DFT results

[r2SCAN shifted to the HSE06 gap] CaTi2F10 (C2): refractive index at long wavelengths = 1.50, electronic permittivity = 2.24, refractive index at 589 nm = 1.51, birefringence at long wavelengths = 0.112, birefringence at 589 nm = 0.120, Abbe number = 46
[r2SCAN shifted to the HSE06 gap] NaAgTc2O8 (P-3m1): refractive index at long wavelengths = 2.05, electronic permittivity = 4.19, refractive index at 589 nm = 2.15, birefringence at long wavelengths = 0.048, birefringence at 589 nm = 0.070, Abbe number = 13
[r2SCAN+rVV10 shifted to the HSE06 gap] BaCdS2 (Pnma): refractive index at long wavelengths = 2.34, electronic permittivity = 5.46, refractive index at 589 nm = 2.48, birefringence at long wavelengths = 0.012, birefringence at 589 nm = 0.027, onset of direct absorption at 1 per μm = 2.89 eV
[r2SCAN+rVV10 shifted to the HSE06 gap] VSe4Br (C2/c): refractive index at long wavelengths = 4.33, electronic permittivity = 18.7, refractive index at 589 nm = 3.50, birefringence at long wavelengths = 2.067, birefringence at 589 nm = 1.866, onset of direct absorption at 1 per μm = 0.59 eV